First-principles data

Calculations on Rb3Na2PuF9 [P-3m1] with r2SCAN+U yield a mean Rb Bader volume of 26.4 Å³, a mean Na Bader volume of 7.8 Å³, a mean Pu Bader volume of 16.3 Å³ and a mean F Bader volume of 17.3 Å³.
With r²SCAN, we obtain for tetragonal RuSn4 [I4/mmm, tetragonal] a mean Ru Bader volume of 20.1 Å³ and a mean Sn Bader volume of 25.1 Å³.
Calculations on orthorhombic K2ZnO2 [Ibam, orthorhombic] with r²SCAN yield a mean K Bader volume of 19.1 Å³, a mean Zn Bader volume of 10.5 Å³ and a mean O Bader volume of 17.4 Å³.
Calculations on tetragonal NbMo7 [P4/mmm, tetragonal] with r²SCAN yield a mean Nb Bader volume of 14.2 Å³ and a mean Mo Bader volume of 16.1 Å³.
Calculations on hexagonal RaAl2O4 [P6_322, hexagonal] with r²SCAN yield a mean Ra Bader volume of 28.9 Å³, a mean Al Bader volume of 3.5 Å³ and a mean O Bader volume of 17.8 Å³.
Calculations on rhombohedral AgCrS2 [R-3m, rhombohedral] with r²SCAN yield a mean Ag Bader volume of 24.4 Å³, a mean Cr Bader volume of 9.5 Å³ and a mean S Bader volume of 22.2 Å³.
With r²SCAN, we obtain for orthorhombic Y2PdPtIn4 [Amm2, orthorhombic] a mean Y Bader volume of 16.8 Å³, a mean Pd Bader volume of 23.5 Å³, a mean Pt Bader volume of 26.8 Å³ and a mean In Bader volume of 23.0 Å³.
With r²SCAN, we obtain for cubic HfMnRuPt [F-43m, cubic] a mean Hf Bader volume of 12.1 Å³, a mean Mn Bader volume of 11.1 Å³, a mean Ru Bader volume of 18.9 Å³ and a mean Pt Bader volume of 21.9 Å³.
Calculations on tetragonal Sr2FeO3I [P4/nmm, tetragonal] with r2SCAN+U+rVV10 yield a mean Sr Bader volume of 16.7 Å³, a mean Fe Bader volume of 8.4 Å³, a mean O Bader volume of 14.3 Å³ and a mean I Bader volume of 44.1 Å³.
With r2SCAN+rVV10, we obtain for monoclinic La4GeAsI2 [P2/m, monoclinic] a mean La Bader volume of 25.5 Å³, a mean Ge Bader volume of 36.4 Å³, a mean As Bader volume of 35.2 Å³ and a mean I Bader volume of 43.5 Å³.
Calculations on rhombohedral Na2Mn2Cl3F3 [R32, rhombohedral] with r2SCAN+U yield a mean Na Bader volume of 10.0 Å³, a mean Mn Bader volume of 10.5 Å³, a mean Cl Bader volume of 30.0 Å³ and a mean F Bader volume of 16.7 Å³.
With r²SCAN, we obtain for MnAu8Al2 [P-1] a mean Mn Bader volume of 11.8 Å³, a mean Au Bader volume of 20.9 Å³ and a mean Al Bader volume of 6.0 Å³.